Simulation summary

The etch step (*Si)2(*SiF)Si• + CF4(g) → (*Si)2(*SiF)SiF + CF3(g) (the dangling bond taking F from CF4) on Si(100) 2×1 with both atoms of every dimer bearing one F (lateral cell area of 1.18 nm²) was studied in r²SCAN+rVV10, where its zero-point correction to the activation barrier from the adsorbed state equals -0.06 eV, its zero-point energy correction to the transition-state energy, relative to the separated reactants equals -0.05 eV, its ΔZPE_ads (before reaction) equals 0.02 eV and its ΔZPE of reaction (separated reactants → separated products) equals -0.05 eV.